- diamond (C), Au(C), charge state 0, 3 unpaired spins: HSE06 (partly with r²SCAN force constants) + T-matrix (remark: not checked against measurements; leaves out scattering by the defect's spin or reorientation; from a small supercell, whose images affect the defect strongly) lowest resonant phonon-scattering frequency (sharp or broad, from the scattering phase shifts) 4.6 THz